| crystal | space group | system | theory | Bader charge of Pd in the lowest-energy configuration [e] | magnetic moment of Pd in the lowest-energy state [μB] | relaxation volume in the lowest-energy state [Å3] | minimum Pd-Si distance in the ground state [Å] | minimum Pd-Rh distance in the ground state [Å] |
|---|---|---|---|---|---|---|---|---|
| orthorhombic rhodium silicide (RhSi) | Pnma | migration of the Pd interstitial, lattice parameters b < a < c | DFT (r2SCAN) | -0.61 | 0 | 21.9 | 2.34 | 2.59 |